compound	space group	theory	result
TlSbBr4	C2/c	r2SCAN+rVV10 shifted to the HSE06 gap	index of refraction along b at a wavelength of 589 nm 2.24; n (λ = 589 nm, E at 13° to c) 2.36; refractive index n at 14° from [100] (λ = 589 nm) 2.53
Ag2BiF5	Pnma	r2SCAN shifted to the HSE06 gap	RI at 589 nm (along a) 1.84; index of refraction along b at a wavelength of 589 nm 1.83; refractive index for 589 nm light polarised parallel to the c-axis 1.84
K3Bi3TiS8	R-3m	r2SCAN+rVV10 shifted to the HSE06 gap	refractive index at 589 nm (E ⊥ c) 4.92; refractive index for 589 nm light polarised parallel to the c-axis 2.58
CsKBr2F2	I4mm	r2SCAN+rVV10 shifted to the HSE06 gap	refractive index at 589 nm (E ⊥ c) 1.56; refractive index for 589 nm light polarised parallel to the c-axis 2.20
C16H22CuN4O10	P-1	r2SCAN+rVV10 shifted to the HSE06 gap	refractive index n at 40° from [100] (λ = 589 nm) 1.51; n (λ = 589 nm, E at 8° to c) 1.76; n(589 nm) at 17° from the b axis 1.89
Bi10O12(SeO4)3	C2	r2SCAN shifted to the HSE06 gap	refractive index at 589 nm normal to the ab plane 2.18; index of refraction along b at a wavelength of 589 nm 2.23; RI at 589 nm (along a) 2.26
Tl3Bi2SbTe6	C2/m	r2SCAN+rVV10 shifted to the HSE06 gap	n (λ = 589 nm, E at 37° to c) 7.18; index of refraction along b at a wavelength of 589 nm 7.14; refractive index n at 19° from [100] (λ = 589 nm) 7.33
Gd2PbAt2	P-3m1	r2SCAN+rVV10 shifted to the HSE06 gap	refractive index at 589 nm (E ⊥ c) 1.84; refractive index for 589 nm light polarised parallel to the c-axis 3.24
Bi3InTa4O16	P1	r2SCAN shifted to the HSE06 gap	n (λ = 589 nm, E at 6° to c) 2.31; index of refraction at 589 nm for light polarized almost perpendicular to the ac-plane 2.33; refractive index (589 nm, nearly ⊥ bc plane) 2.38
SrZnV(PO4)2	P-1	r2SCAN+U shifted to the HSE06 gap	n(589 nm) at 29° from the b axis 1.72; n (λ = 589 nm, E at 26° to c) 1.73; refractive index n at 39° from [100] (λ = 589 nm) 1.75
Rb3LiMn2Cl8	P-3m1	r2SCAN+U+rVV10 shifted to the HSE06 gap	refractive index at 589 nm (E ⊥ c) 1.65; refractive index for 589 nm light polarised parallel to the c-axis 1.68
ordered In0.2Ga0.8I	Immm	r2SCAN+rVV10 shifted to the HSE06 gap	RI at 589 nm (along a) 3.35; index of refraction along b at a wavelength of 589 nm 3.34; refractive index for 589 nm light polarised parallel to the c-axis 3.38
CuIn2F8	C2/m	r2SCAN shifted to the HSE06 gap	index of refraction along b at a wavelength of 589 nm 1.50; index of refraction at 589 nm almost perpendicular to the ab-plane 1.50; refractive index n at 7° from [100] (λ = 589 nm) 1.53
Ba4RuRe2O12	R-3m	r2SCAN shifted to the HSE06 gap	refractive index at 589 nm (E ⊥ c) 2.01; refractive index for 589 nm light polarised parallel to the c-axis 3.28
NaBeCrS3	Cmcm	r2SCAN shifted to the HSE06 gap	RI at 589 nm (along a) 2.84; index of refraction along b at a wavelength of 589 nm 2.47; refractive index for 589 nm light polarised parallel to the c-axis 3.02
C18H16N4O	C2/c	r2SCAN+rVV10 shifted to the HSE06 gap	refractive index n at 54° from [100] (λ = 589 nm) 1.71; index of refraction along b at a wavelength of 589 nm 1.76; n (λ = 589 nm, E at 31° to c) 2.31